Calculated properties

At the r2SCAN level, Ir substituting for Nb in Nb3S4 (P63/m) (1 in 12) shows a density of states within about 0.4 eV of the Fermi level of 0.385 states/eV per atom.

According to AM05, Ag substituting for Pd in HfPdCu (P4/nmm) (1 in 8) has a density of states within about 0.4 eV of the Fermi level of 0.340 states/eV per atom.

At the HSE06 level, Zr incorporated on the Ti sublattice in titanium telluride (Ti₂Te) (I4/mmm, tetragonal) (on 1 of 18 sublattice sites) shows a density of states within about 0.4 eV of the Fermi level of 0.545 states/eV per atom.

At the SG4 level, the neutral Nb self-interstitial in hafnium zirconium niobium sulfide (Hf₂Zr₂NbS₁₀) (P3̄m1, trigonal) (45-site supercell) shows a density of states within about 0.4 eV of the Fermi level of 0.368 states/eV per atom.

According to r2SCAN, Sb incorporated on the Pd sublattice in CsCl-type InPd (on 1 of 16 sublattice sites) has a density of states within about 0.4 eV of the Fermi level of 0.317 states/eV per atom.

According to r2SCAN, ordered Ta₀.₁₈₇₅Nb₀.₈₁₂₅ (Amm2, orthorhombic) has a density of states within about 0.4 eV of the Fermi level of 1.353 states/eV per atom.

At the PBEsol level, Mo₂W₂GeSi₇ (P4mm, tetragonal) shows a density of states within about 0.4 eV of the Fermi level of 0.146 states/eV per atom.

According to optB88-vdW, intermetallic Pt₆Pd₂Cu (P6̄m2, hexagonal) has a density of states within about 0.4 eV of the Fermi level of 1.304 states/eV per atom.

At the r2SCAN+rVV10 level, W incorporated on the Mo sublattice (site 1 of 2) in intermetallic Mo₂Ir₃Co₃ (P6̄m2, hexagonal) (on 1 of 6 sublattice sites) shows a density of states within about 0.4 eV of the Fermi level of 0.584 states/eV per atom, a spin polarisation near the Fermi level of -8.59 %, a net spin moment of the cell of 10.77 μB and a largest spin moment on one atom of 1.450 μB.

At the r2SCAN+rVV10 level, F incorporated on the C sublattice in rock-salt HfC (Fm3̄m, cubic) (12.5% F doping) shows a density of states within about 0.4 eV of the Fermi level of 0.215 states/eV per atom.

According to r2SCAN, the neutral Cu self-interstitial in intermetallic La₂Ir₄CuGa₃ (P4̄m2, tetragonal) (30-site supercell) (remark: doubtful: the average over energy may be far from the value at the Fermi level itself, and can even change the other way) has a density of states within about 0.4 eV of the Fermi level of 0.398 states/eV per atom.

At the r2SCAN level, P incorporated on the Si sublattice (site 7 of 8) in ordered Si₀.₅Ge₀.₃₁₂₅Sn₀.₁₈₇₅ (Cm, monoclinic) (on 1 of 16 sublattice sites) shows a density of states within about 0.4 eV of the Fermi level of 0.186 states/eV per atom.

At the TPSS level, the neutral In self-interstitial in intermetallic Mg₉In₂Sn (P4/mmm, tetragonal) (24-site supercell) shows a density of states within about 0.4 eV of the Fermi level of 0.391 states/eV per atom.

At the HISS level, Ta incorporated on the Sc sublattice in intermetallic MgLaSc₂Pd₄ (R3̄m, rhombohedral) (on 1 of 8 sublattice sites) shows a density of states within about 0.4 eV of the Fermi level of 0.522 states/eV per atom.

At the PBEsol level, intermetallic Sc₄PdAu₂Ga (R3̄m, rhombohedral) shows a density of states within about 0.4 eV of the Fermi level of 0.745 states/eV per atom.

At the r2SCAN+rVV10 level, Cu incorporated on the Fe sublattice in intermetallic FeCo₂ (P3̄m1, trigonal) (on 1 of 12 sublattice sites) shows a density of states within about 0.4 eV of the Fermi level of 0.712 states/eV per atom, a spin polarisation near the Fermi level of -61.59 %, a net spin moment of the cell of 77.13 μB and a largest spin moment on one atom of 3.023 μB.

At the HSE06 level, yttrium rhodium silicide (Y₂RhSi₂) (C2/m, monoclinic) shows a density of states within about 0.4 eV of the Fermi level of 0.471 states/eV per atom.

According to LDA, the neutral Ni self-interstitial in intermetallic CaNiCu₄ (P6̄m2, hexagonal) (36-site supercell) has a density of states within about 0.4 eV of the Fermi level of 0.400 states/eV per atom.

According to MS0, ThCr2Si2-type Rh₂SrAs₂ has a density of states within about 0.4 eV of the Fermi level of 0.583 states/eV per atom.

According to PBEsol, a neutral Sn-on-Ag antisite defect in silver tin selenide (Ag₃SnSe₃) (R3̄, rhombohedral) (28-site supercell) has a density of states within about 0.4 eV of the Fermi level of 0.210 states/eV per atom.

According to PBEsol, Ti incorporated on the Y sublattice in yttrium boride (YB₆) (Pm3̄m, cubic) (on 1 of 8 sublattice sites) has a density of states within about 0.4 eV of the Fermi level of 0.143 states/eV per atom.

At the mBEEF level, Bi incorporated on the Nb sublattice (site 1 of 2) in hafnium zirconium niobium nitride (HfZrNb₂N₄) (P3m1, trigonal) (on 1 of 8 sublattice sites) shows a density of states within about 0.4 eV of the Fermi level of 0.260 states/eV per atom.

According to HLE17, a neutral Zn-on-Rh antisite defect in intermetallic Ca₂Rh₃Zn (R3̄m, rhombohedral) (24-site supercell) has a density of states within about 0.4 eV of the Fermi level of 0.542 states/eV per atom.

According to BLYP, intermetallic Pt₂Al (Pnma, orthorhombic) has a density of states within about 0.4 eV of the Fermi level of 0.358 states/eV per atom.